Computed values

- fluorine-functionalized amorphous Al2O3 at a coverage of 7.2 F/nm², reaction F* + Hf(MeCp)2Me(OMe) → Me* + Hf(MeCp)2F(OMe) (Hf(MeCp)2Me(OMe) = methoxo(methyl)bis(methylcyclopentadienyl)hafnium), A = 2.22 nm², P = 10 Pa: transition-state theory on ωB97M-V//r²SCAN+rVV10 (remark: r2SCAN+rVV10 missed its lab check on sticking probabilities; a lower path may exist; an unconfirmed saddle; one patch of a glass that a learned potential made; the slab has a lower form; with estimated vibrations) log10 of the rate constant of the reaction from the adsorbed state in s⁻¹ (250 °C) -4.0
- clean copper (111) surface, reaction [C8H20NSi]* + Ru(EtCp)2 → EtCp* + [C8H20NSi]Ru(EtCp)* (Ru(EtCp)2 = bis(ethylcyclopentadienyl)ruthenium) at a full inhibitor layer of butyl(dimethylamino)dimethylsilane (bound by SiMe2(nBu)(NMe2) → SiC8H20N* + ½ H2; 1.3 per nm²), A = 1.48 nm², P = 10 Pa: transition-state theory on rev-vdW-DF2//r²SCAN+rVV10 (remark: not checked against measurements; an unconfirmed saddle; with estimated vibrations) log10 of the rate constant of the reaction from the adsorbed state in s⁻¹ (250 °C) -11.4
- clean tungsten (110) surface, reaction [C4H9S]* + Hf(OtBu)4 → OtBu* + [C4H9S]Hf(OtBu)3 (Hf(OtBu)4 = tetrakis(tert-butoxo)hafnium) at a full inhibitor layer of butanethiol (bound by BuSH → C4H9S* + ½ H2; 6.1 per nm²), A = 1.48 nm², P = 10 Pa: transition-state theory on rev-vdW-DF2//r²SCAN+rVV10 (remark: not checked against measurements; a surface atom is drawn up, over an unknown barrier; an inhibitor lifts off the surface, over an unknown barrier; from a constrained structure, not a true saddle; with estimated vibrations) log10 of the rate constant of the reaction from the adsorbed state in s⁻¹ (250 °C) -78.3
- clean (100) surface of TiN, reaction ZrCl4 → ZrCl3* + Cl* at a full inhibitor layer of butanethiol (bound by BuSH → C4H9S* + ½ H2; 5.6 per nm²), A = 1.78 nm², P = 10 Pa: transition-state theory on optB88-vdW//r²SCAN+rVV10 (remark: not checked against measurements; from a constrained structure, not a true saddle; other bonds change too; the inhibitors move aside, over an unknown barrier; the reference layer relaxed to a lower form; the top is only an upper limit; the top may be a constrained point on the way into the layer; with estimated vibrations) log10 of the rate constant of the reaction from the adsorbed state in s⁻¹ (250 °C) -17.6
- clean ruthenium (0001) surface, reaction HfCp2Cl2 → Hf(C5H5)2Cl* + Cl* (HfCp2Cl2 = dichlorobis(cyclopentadienyl)hafnium) at a full inhibitor layer of acetylacetone (enol) (bound by Hacac → C5H7O2* + ½ H2; 2.5 per nm²), A = 1.57 nm², P = 10 Pa: transition-state theory on optB88-vdW//r²SCAN+rVV10 (remark: not checked against measurements; from a constrained structure, not a true saddle; the inhibitors move aside, over an unknown barrier; the top may be a constrained point on the way into the layer; with estimated vibrations) log10 of the rate constant of the reaction from the adsorbed state in s⁻¹ (250 °C) 3.7
- NH2/NH-terminated amorphous Si3N4 (4.3 NH2/nm², 4.3 NH/nm²), reaction N-H* + Ru(EtCp)2 → N-Ru(EtCp)* + EtCpH (Ru(EtCp)2 = bis(ethylcyclopentadienyl)ruthenium) at a full inhibitor layer of octylphosphonic acid (bound by OctPO3H2 + NH2* → PC8H18O3* + NH3; 4.3 per nm²), A = 1.16 nm², P = 10 Pa: transition-state theory on HSE06-D3(BJ)//r²SCAN+rVV10 (remark: not checked against measurements; from a constrained structure, not a true saddle; its edge-sharing tetrahedra may be unusually reactive; one patch of a glass that a learned potential made; other bonds change too; the slab has a lower form; with estimated vibrations) log10 of the rate constant of the reaction from the adsorbed state in s⁻¹ (250 °C) -68.8
- amorphous HfO2 surface bearing 6.7 OH groups per nm², reaction [C8H17O3P]H* + Hf(NMe2)4 → [C8H17O3P]Hf(NMe2)3* + HNMe2 (Hf(NMe2)4 = tetrakis(dimethylamido)hafnium) at a full inhibitor layer of octylphosphonic acid (bound by OctPO3H2 + OH* → PC8H17O3* + H* + H2O; 5.0 per nm²), less one molecule per cell,, A = 1.19 nm², P = 10 Pa: transition-state theory on ωB97M-V//r²SCAN+rVV10 (remark: not checked against measurements; from a constrained structure, not a true saddle; one patch of a glass that a learned potential made; the reference layer relaxed to a lower form; with estimated vibrations) log10 of the rate constant of the reaction from the adsorbed state in s⁻¹ (250 °C) -32.8
- amorphous SiO2 surface bearing 4.1 OH groups per nm², reaction [C7H5O2]* + MoCl5 → Cl* + [C7H5O2]MoCl4 at a full inhibitor layer of benzoic acid (bound by PhCOOH + OH* → C7H5O2* + H2O; 3.4 per nm²), less one molecule per cell,, A = 1.45 nm², P = 10 Pa: transition-state theory on rev-vdW-DF2//r²SCAN+rVV10 (remark: not checked against measurements; one patch of a glass that a learned potential made; the slab has a lower form; with estimated vibrations) log10 of the rate constant of the reaction from the adsorbed state in s⁻¹ (400 °C) -3.0
- amorphous Ta2O5 with 4.7 OH per nm², carrying the product of O-H* + MoO2Br2 → O-MoO2Br* + HBr, reaction MoO2Br* + H2 → MoHOBr(OH)*, A = 1.27 nm², P = 10 Pa: transition-state theory on HSE06-D3(BJ)//r²SCAN+rVV10 (remark: not checked against measurements; one patch of a glass that a learned potential made; the precursor's own reaction is doubtful; the reference surface relaxed to a lower form; the slab has a lower form; with estimated vibrations) log10 of the rate constant of the reaction from the adsorbed state in s⁻¹ (250 °C) -4.9
- (2×1)-reconstructed Si0.5Ge0.5(100) with each dimer atom capped by one H, reaction Si-H* + Si3H8 → Si-SiH(SiH3)2* + H2, A = 1.22 nm², P = 10 Pa: transition-state theory on ωB97M-V//r²SCAN+rVV10 (remark: r2SCAN+rVV10 missed its lab check on sticking probabilities; one random arrangement of the alloy; with estimated vibrations) log10 of the rate constant of the reaction from the adsorbed state in s⁻¹ (250 °C) -10.8
- clean platinum (111) surface, reaction Ru(EtCp)(NC4H4) → Ru(EtCp)* + NC4H4* (Ru(EtCp)(NC4H4) = (ethylcyclopentadienyl)(pyrrolyl)ruthenium), A = 1.07 nm², P = 10 Pa: transition-state theory on optB88-vdW//r²SCAN+rVV10 (remark: r2SCAN+rVV10 missed its lab check on sticking probabilities; a lower, reacted state exists; its electronic state is in doubt; with estimated vibrations) log10 of the rate constant of the reaction from the adsorbed state in s⁻¹ (250 °C) 7.6
- clean molybdenum (110) surface, reaction [C8H18O3P]* + Mo(CO)6 → [C8H18O3P]Mo(CO)5* + CO at a full inhibitor layer of octylphosphonic acid (bound by OctPO3H2 → PC8H18O3* + ½ H2; 5.9 per nm²), less one molecule per cell,, A = 1.54 nm², P = 10 Pa: transition-state theory on rev-vdW-DF2//r²SCAN+rVV10 (remark: not checked against measurements; from a constrained structure, not a true saddle; the reference layer relaxed to a lower form; with estimated vibrations) log10 of the rate constant of the reaction from the adsorbed state in s⁻¹ (250 °C) -49.2